MnP2O7 (space group P63/m); PBEsol+DMFT at 600 K; relative DMFT spectral weight of the magnetic ions at the poorer gap edge (taken as 0 for no gap or a gap set by a wide band): 56 %; DMFT average long-lived local moment per Mn atom: 3.0 μB
Li5Y3Al2Si4 (space group Immm); DFT-PBE; volume per atom: 18.3 Å³ per atom
YMoB4 (space group Cmmm); DFT-r2SCAN; net magnetic moment μ: 0.00 Bohr magnetons per atom
ordered ZrI1.25Br0.75 (space group Pm); HSEsol; E_f: -1.22 eV per atom
Li2LaNiO4 (space group I-42m); r2SCAN+U; E_f: -2.23 eV per atom
CsHgSbTe3 (space group Cc); DFT-HSE06; calculated lowest direct bandgap: 1.07 eV
Sr2LaVO6 (space group Cmc21); DFT-r2SCAN; shear modulus: 35 GPa; Young's modulus (Y): 91 GPa
Ba2MgP2 (space group Cmc21); DFT-HSE06; volume per atom: 30.4 Å³ per atom
Rb2LiMoCl6 (space group R3); PBEsol+U; electronic dielectric constant: 3.02; frequency of the softest optical mode at the Brillouin-zone center: 25 cm^-1; maximum zone-center phonon frequency with LO-TO splitting: 376 cm^-1
Mn2MoO4 (space group Fd-3m); r2SCAN+U; E_f: -1.89 eV per atom
UBN (space group Cmcm); DFT-r2SCAN (remark: metallic, and in good metals electrons carry most of the heat); Debye average elastic wave velocity (vm): 3.79 km s⁻¹; fastest elastic wave speed in any crystal direction: 6.13 km s⁻¹; min. single-crystal sound speed (all directions): 3.01 km s⁻¹; characteristic acoustic impedance of the polycrystalline material: 68.5 MRayl; Cahill minimum thermal conductivity κ_min at 300 K: 1.15 W/m-K
Tm2Pd2In (space group P4/mbm); DFT-r2SCAN; E_f: -0.96 eV per atom